DFT results

| Formula | Symmetry | System | Method | Remark | E_surf [J/m²] |
|---|---|---|---|---|---|
| (110) B1 strontium oxide surface | - | film 5.4 angstroms in thickness | SevenNet-0+D3(BJ) (machine-learned potential) | - | 1.48 |
| (11-20) wurtzite indium nitride surface | - | film 7.0 angstroms in thickness | PET-OMAD-S (machine-learned potential) | - | 1.41 |
| (001) Co2GeSi surface | P2_1 | film 13.5 angstroms in thickness | LAK | doubtful: it includes the strain energy of another functional's geometry | 1.74 |
| tantalum tungsten carbide (TaW2C3) | P-6m2 | (11-20) face, film 8.8 angstroms in thickness | PET-OMat-S (machine-learned potential) | - | 3.30 |
| In2O3 | C2/m | (100) surface, 17.4 Å film | PW91 | doubtful: it includes the strain energy of another functional's geometry | 0.74 |
| Cd2SnO4 | Pbam | (010) surface, 5.0 Å film | DFT (PBE) | doubtful: it includes the strain energy of another functional's geometry | 0.86 |
| In3PAs2 | P3m1 | (11-20) surface, 8.5 Å film | r²SCAN+rVV10 | doubtful: it includes the strain energy of another functional's geometry | 0.71 |
| (11-20) GaIn2AsSb2 surface | P3m1 | film 6.7 angstroms in thickness | DFT (PBE) | - | 0.41 |